* tetragonal LaRuPO (space group P4/nmm): r2SCAN reflectance (450 nm) 40 %, reflectance (550 nm) 37 %, reflectance (633 nm) 48 %, reflectance (650 nm) 48 %
* rhombohedral Sr2CaPt7Al2 (space group R-3m): r2SCAN colour CIELAB (L*) 81, colour CIELAB (a*) -3, colour CIELAB (b*) 1, colour CIELAB (C*) 3